## orthorhombic lead fluoride (space group P2$_1$2$_1$2$_1$), (001)-oriented surface, 4.0 Å slab
GGA-PBEsol results
γ$_{surf}$: 0.20 J m⁻²

## trigonal Ag3 In1 (space group P$\bar{3}$m1), (10$\bar{1}$0)-oriented surface, 10.4 Å slab
DFT-LDA results
γ$_{surf}$: 0.79 J m⁻²

## orthorhombic C1 Ge2 Si2 Sn1 (space group Imm2), (010)-oriented surface, 7.8 Å slab
GGA-PBE results
γ$_{surf}$: 0.92 J m⁻²

## monoclinic Ge1 Si3 Ta1 Ti1 (space group C2), (100)-oriented surface, 6.4 Å slab
GGA-PBE results
γ$_{surf}$: 1.87 J m⁻²

## rhombohedral Al1 C1 In1 Te1 (space group R3m), (11$\bar{2}$0)-oriented surface, 5.3 Å slab
GGA-PBEsol results
γ$_{surf}$: 0.62 J m⁻²

## PtPd2Hg (space group C2/m), (010) surface, 5.8 Å film
MACE-MPA-0 (machine-learned potential) results
γ$_{surf}$: 1.27 J m⁻²

## cubic sodium bismuthide, (110)-oriented surface, 13.4 Å slab
SevenNet-l3i5+D3(BJ) (machine-learned potential) results
γ$_{surf}$: 0.44 J m⁻²

## hexagonal Ba1 Tl2 (space group P6$_3$/mmc), (10$\bar{1}$0)-oriented surface, 9.1 Å slab
PW91 results
remark: doubtful: it includes the strain energy of another functional's geometry
γ$_{surf}$: 0.65 J m⁻²

## tetragonal Ge1 Ru2 Zn1 (space group P4/mmm), (110)-oriented surface, 8.4 Å slab
GGA-PBEsol results
γ$_{surf}$: 1.89 J m⁻²

## MgMnN2 (space group I-42d), (110) surface, 9.6 Å film
RPBE results
remark: doubtful: it includes the strain energy of another functional's geometry
γ$_{surf}$: 1.21 J m⁻²

## monoclinic niobium diarsenide (space group C2/m), (010)-oriented surface, 3.4 Å slab
GGA-PBE results
γ$_{surf}$: 1.15 J m⁻²

## tetragonal Ag1 Ti2 Zn1 (space group P4/mmm), (110)-oriented surface, 8.0 Å slab
MACE-MPA-0 (machine-learned potential) results
γ$_{surf}$: 1.45 J m⁻²

## tetragonal Sr-122 (space group I4/mmm), (101)-oriented surface, 11.1 Å slab
GGA-PBEsol results
remark: doubtful
γ$_{surf}$: 1.48 J m⁻²

## CoNi2Si6 (space group Immm), (100) surface, 3.8 Å film
r²SCAN results
remark: doubtful: it includes the strain energy of another functional's geometry
γ$_{surf}$: 1.56 J m⁻²

## NiAs-type MoN (space group P63/mmc), (10-10) surface, 10.0 Å film
GGA-PBE results
remark: doubtful: it includes the strain energy of another functional's geometry
γ$_{surf}$: 1.39 J m⁻²

## orthorhombic As2 In3 P1 (space group Imm2), (100)-oriented surface, 8.5 Å slab
SCAN results
remark: doubtful: it includes the strain energy of another functional's geometry
γ$_{surf}$: 0.60 J m⁻²

## silver, (110)-oriented surface, 5.7 Å slab
DFT-LDA results
remark: doubtful: it includes the strain energy of another functional's geometry
γ$_{surf}$: 1.37 J m⁻²
lab value: Ag (Fm-3m): mean surface energy 1.14 J/m² (crystal-vapour)

## orthorhombic nickel diantimonide (space group Pnnm), (010)-oriented surface, 9.4 Å slab
r²SCAN results
γ$_{surf}$: 0.81 J m⁻²

## monoclinic Co1 Ni2 Pd1 (space group C2/m), (010)-oriented surface, 3.9 Å slab
EAM (force field) results
γ$_{surf}$: 1.98 J m⁻²

## rhombohedral Mg1 Se2 Zn1 (space group R3m), (11$\bar{2}$0)-oriented surface, 4.0 Å slab
RPBE results
γ$_{surf}$: 0.26 J m⁻²

## rhombohedral Co1 Ni1 O2 (space group R$\bar{3}$m), (11$\bar{2}$0)-oriented surface, 5.6 Å slab
GGA-PBE results
remark: doubtful: it includes the strain energy of another functional's geometry
γ$_{surf}$: 1.34 J m⁻²

## orthorhombic As1 Nb1 P1 Ta1 (space group Imm2), (010)-oriented surface, 3.4 Å slab
GGA-PBE results
γ$_{surf}$: 1.76 J m⁻²

## ZrSi2-type hafnium disilicide, (001)-oriented surface, 9.1 Å slab
rev-vdW-DF2 results
remark: doubtful: it includes the strain energy of another functional's geometry
γ$_{surf}$: 1.73 J m⁻²

## rock-salt scandium nitride, (001)-oriented surface, 8.9 Å slab
PW91 results
remark: doubtful: it includes the strain energy of another functional's geometry
γ$_{surf}$: 1.14 J m⁻²

## orthorhombic Mo3 Ta1 W2 (space group Cmm2), (010)-oriented surface, 6.7 Å slab
MACE-MPA-0 (machine-learned potential) results
γ$_{surf}$: 2.94 J m⁻²

## hexagonal close-packed iridium, (10$\bar{1}$0)-oriented surface, 7.1 Å slab
PET-OMat-S (machine-learned potential) results
γ$_{surf}$: 2.19 J m⁻²

## purple plague (AuAl$_2$), (111)-oriented surface, 6.9 Å slab
PET-OMAD-S (machine-learned potential) results
γ$_{surf}$: 1.07 J m⁻²

## hexagonal lithium bismuthide (space group P6$_3$/mmc), (0001)-oriented surface, 8.5 Å slab
GGA-PBEsol results
γ$_{surf}$: 0.36 J m⁻²

## GaAlN2 (space group R-3m), (11-20) surface, 5.9 Å film
PET-OMat-S (machine-learned potential) results
γ$_{surf}$: 2.08 J m⁻²

## CrB-type calcium monosilicide, (001)-oriented surface, 7.8 Å slab
optB88-vdW results
remark: doubtful: it includes the strain energy of another functional's geometry
γ$_{surf}$: 0.98 J m⁻²

## D1a MoNi$_4$, (110)-oriented surface, 12.2 Å slab
WC results
remark: doubtful: it includes the strain energy of another functional's geometry
γ$_{surf}$: 2.86 J m⁻²

## trigonal Al2 As3 B1 (space group P3m1), (11$\bar{2}$0)-oriented surface, 7.7 Å slab
SCAN results
remark: doubtful: it includes the strain energy of another functional's geometry
γ$_{surf}$: 0.68 J m⁻²